First-principles data

Zn at the Ga position (6-fold site) in AlGa8Ni6 (R-3) (1 in 16) was studied in r²SCAN+rVV10, where its near-Fermi-level density of states (DOS, window half-width ≈ 0.4 eV) equals 0.275 states/eV per atom.

Y2PdGa7 (P-4m2) was studied in TM, where its near-Fermi-level density of states (DOS, window half-width ≈ 0.4 eV) equals 0.313 states/eV per atom.

Within rMS-RPBEl, a neutral F interstitial in BaCuAs (P63/mmc) (24-atom cell) is found to have a near-Fermi-level density of states (DOS, window half-width ≈ 0.4 eV) of 0.183 states/eV per atom.

Within WC, Au at the Rh position (site 1 of 3) in ordered LaRh2Ge1.5Si0.5 (P-4m2) (1 in 16) is found to have a near-Fermi-level density of states (DOS, window half-width ≈ 0.4 eV) of 0.644 states/eV per atom.

A neutral Sc vacancy (site 1 of 2) in AsSc3Te2 (C2/c) (36-atom cell) was studied in r2SCAN, where its near-Fermi-level density of states (DOS, window half-width ≈ 0.4 eV) equals 0.491 states/eV per atom.

Mo at the Hf position in CuGaHfPd (F-43m) (1 in 8) was studied in HISS, where its near-Fermi-level density of states (DOS, window half-width ≈ 0.4 eV) equals 0.207 states/eV per atom.

Within r2SCAN, a neutral Ni vacancy in CaFe2Ni3 (P6/mmm) (36-atom cell) is found to have a near-Fermi-level density of states (DOS, window half-width ≈ 0.4 eV) of 0.527 states/eV per atom, a spin polarization near EF of -48.45 %, a net magnetic moment of the simulation cell (spin only) of 44.61 Bohr magnetons and a largest on-site spin moment of 3.072 Bohr magnetons.

Within PBEsol, neutral Pt on the Fe site (next to 4 Co and 10 Fe) in Co2Fe9Pt (P4/mmm) (24-atom cell) is found to have a near-Fermi-level density of states (DOS, window half-width ≈ 0.4 eV) of 0.831 states/eV per atom, a spin polarization near EF of -30.08 %, a net magnetic moment of the simulation cell (spin only) of 52.74 Bohr magnetons and a largest on-site spin moment of 2.740 Bohr magnetons.